| crystal | space group | case | functional | result |
|---|---|---|---|---|
| Ta2Ru3In | P4/mmm, no. 123 | - | HSE06 | mean density of states in a window of roughly ±0.4 eV centred on EF 0.613 states/eV per atom |
| CdHgS2 | Pna21, no. 33 | selenium replacing sulfur (site 2 of 2), 1-in-16 replacement | r2SCAN+SOC | calculated widest DOS gap near the Fermi level EF 0.667 eV; calculated occupied-unoccupied gap 0.667 eV |